Formula  Symmetry  Case  Functional  Remark  Result
rhombohedral perovskite AlLaO3  -  substitutional Sr impurity at the La site next to a substitutional Sr impurity at the La site, most stable geometry for each charge state  r²SCAN  rough, as the host's stress is far from linear; the pair may not be bound; depends on the cell's size; one charge would lose its carrier to a band; not checked against measurements  pressure coefficient of the transition level's height above the valence band (0/-2) -14 meV/GPa; pressure coefficient of the transition level's depth below the conduction band (0/-2) 8 meV/GPa
alpha-quartz SiO2  P3_221  substitutional S impurity at the O site next to Na at an interstitial site, most stable geometry for each charge state  DD-r2SCAN  depends on the cell's size; not checked against measurements  pressure coefficient of the transition level's height above the valence band (0/-1) 12 meV/GPa; pressure coefficient of the transition level's depth below the conduction band (0/-1) 117 meV/GPa